DFT results

HSE06 hybrid DFT predicts that the (01-1) surface of Y2V2O7 [P-1] (ending in O over 2 V, from the bulk band edges) has a VBM depth below vacuum of 5.90 eV.
HSE06 hybrid DFT gives a (1 1 0)-oriented surface of Ag2HgGeTeS3 [No. 8] (top layer half a layer of Hg, then Te, from the bulk band edges) a VBM depth below vacuum of 5.38 eV.
HSE06 hybrid DFT gives a (0 0 1)-oriented surface of CuInSiTe4 [No. 82] (top layer Si, then 2 Te, from the bulk band edges) a VBM depth below vacuum of 5.67 eV.
HSE06 hybrid DFT predicts that a (1 1 0)-oriented surface of C20H12FeN8Pd [No. 2] (top layer N (out of C2HN), then H, H, C2H (out of C2HN) and C, from the bulk band edges) has a VBM depth below vacuum of 6.07 eV.